[an optimally tuned hybrid (PBE-based)] RbLiPb2Te3 (R3m): tuned amount of Fock exchange in the short range = 34.3 %, spread of the Wannier function used for tuning = 4.45 Å²
[an optimally tuned hybrid (PBE-based)] B4 zinc(II) oxide: tuned amount of Fock exchange in the short range = 26.9 %, spread of the Wannier function used for tuning = 0.99 Å²
[an optimally tuned hybrid (PBE-based)] Li2GeI4 (#42): tuned amount of Fock exchange in the short range = 40.7 %, spread of the Wannier function used for tuning = 2.40 Å²
[an optimally tuned hybrid (PBE-based)] rocksalt silver(I) bromide: tuned amount of Fock exchange in the short range = 36.0 %, spread of the Wannier function used for tuning = 1.88 Å²
[an optimally tuned hybrid (PBE-based)] silver(I) nitrate (AgNO3) (#161): tuned amount of Fock exchange in the short range = 44.8 %, spread of the Wannier function used for tuning = 0.82 Å²
[an optimally tuned hybrid (PBE-based)] SnGeO3 (R-3): tuned amount of Fock exchange in the short range = 41.2 %, spread of the Wannier function used for tuning = 2.04 Å²
[an optimally tuned hybrid (PBE-based)] K2HfAs2O6 (#166): tuned amount of Fock exchange in the short range = 26.1 %, spread of the Wannier function used for tuning = 1.08 Å²
[an optimally tuned hybrid (PBE-based)] Ga2IBr (#2): tuned amount of Fock exchange in the short range = 31.5 %, spread of the Wannier function used for tuning = 2.59 Å²
[an optimally tuned hybrid (PBE-based)] Li2LaO2(OH) (#11): tuned amount of Fock exchange in the short range = 24.6 %, spread of the Wannier function used for tuning = 1.57 Å²
[an optimally tuned hybrid (PBE-based)] BaSb2Xe5F22 (#69): tuned amount of Fock exchange in the short range = 61.8 %, spread of the Wannier function used for tuning = 3.23 Å²
[an optimally tuned hybrid (PBE-based)] LaTaSiO6 (P312): tuned amount of Fock exchange in the short range = 27.7 %, spread of the Wannier function used for tuning = 1.07 Å²
[an optimally tuned hybrid (PBE-based)] Rb2H(OH) (Cm): tuned amount of Fock exchange in the short range = 41.9 %, spread of the Wannier function used for tuning = 2.26 Å²
[an optimally tuned hybrid (PBE-based)] elpasolite cesium lithium lanthanum chloride (#225): tuned amount of Fock exchange in the short range = 46.2 %, spread of the Wannier function used for tuning = 1.69 Å²
[an optimally tuned hybrid (PBE-based)] Cs2AuScI6 (#123): tuned amount of Fock exchange in the short range = 42.0 %, spread of the Wannier function used for tuning = 2.42 Å²
[an optimally tuned hybrid (PBE-based)] Rb5LaO4 (#59): tuned amount of Fock exchange in the short range = 23.3 %, spread of the Wannier function used for tuning = 1.69 Å²
[an optimally tuned hybrid (PBE-based)] Si12O23 (P1): tuned amount of Fock exchange in the short range = 45.5 %, spread of the Wannier function used for tuning = 6.34 Å²